First-principles data

OH-terminated amorphous SiO2 (4.1 OH nm⁻²), reaction O-H* + HfCl4 → O-HfCl3* + HCl at a full inhibitor layer of butyl(dimethylamino)dimethylsilane (bound by SiMe2(nBu)(NMe2) + H* → SiC6H15* + C2H7N; 2.1 per nm²), 1.45 nm² of surface per supercell | optB88-vdW//r2SCAN+rVV10 (remark: not checked against measurements; an unconfirmed saddle; one patch of a glass that a learned potential made; the slab has a lower form) | transition-state energy relative to the separated reactants: -0.06 eV | ETS − EIS, with the adsorbed state as initial state (IS): 0.83 eV | change in transition-state energy due to the inhibitor (inhibited − uninhibited, most favorable site on each): 0.63 eV
a rearranged form of bare monoclinic HfO2(001), after replacing 0.9 O per nm² by 2 Br each, 1.05 nm² cell | HSE06//r2SCAN+rVV10 | valence band edge of the top half of the slab, referenced to the vacuum level: -8.29 eV | lowest unoccupied eigenvalue of the upper half of the slab, aligned to the vacuum level: -3.05 eV